Simulation summary

| crystal | space group | method | result |
|---|---|---|---|
| Cl2 O1 Ra2 | Ibam | r2SCAN+rVV10 shifted to the HSE06 gap | refractive index along the a axis at 589 nm 1.78; n (E ∥ b, λ = 589 nm) 1.80; n (E ∥ c, λ = 589 nm) 1.79 |
| B1 K2 Na1 O3 | C2 | r2SCAN + SOC | spin-splitting energy ΔE (VB) 0.00 meV; conduction band spin-splitting energy 0.00 meV |
| Ca3AcTi4O12 (calcium actinium titanium oxide) | Pm | r2SCAN+U | total magnetic moment per atom 0.1 μB/atom |
| SrLaY2Co | P4/mmm | r2SCAN | atomic volume 33 A^3/atom |
| BiNiO3 (bismuth nickel oxide) | P-1 | r2SCAN+U | Ni-projected spin moment magnitude from a calculation with spin-orbit coupling 1.66 μ_B |
| Mg-Zr-Zn compound Mg2ZrZn9 | R-3m | r2SCAN | real part of the relative permittivity at 633 nm 2.9; optical dielectric constant (imaginary part, 633 nm) 28 |
| C6H16Cl2GeN8 | C2/c | r2SCAN+rVV10 | conduction-band density-of-states effective mass 5.1 m0; Nc at 300 K 2.9e+20 cm^-3; gap to the next-higher conduction band 0.00 eV; effective mass (holes) 25 m0; density of states effective mass of holes 16 m0; valence band effective density of states Nv at 300 K 1.5e+21 cm^-3 |
| Sr-Pd-Ga compound SrPdGa4 | Cmcm | r2SCAN | reflectivity at 450 nm 67 %; reflectivity at 550 nm 71 %; reflectivity at 633 nm 72 %; reflectivity at 650 nm 72 % |
| Ca2MnPt2 | Immm | r2SCAN | largest local spin moment inside an integration sphere 4.08 μ_B |
| V3SeI7 | P1 | r2SCAN+U+rVV10 | atomic volume 32 A^3/atom |
| AlB (aluminum boride) | R3m | r2SCAN | C11 359 GPa; C12 42.0 GPa; C13 48.9 GPa; C33 255 GPa; C44 35.4 GPa; C14 -10.6 GPa |
| FeVSe4 (iron vanadium selenide) | Cm | r2SCAN+rVV10 | on-site magnetic moment m_Fe 1.80 μ_B; on-site magnetic moment m_V -0.75 μ_B |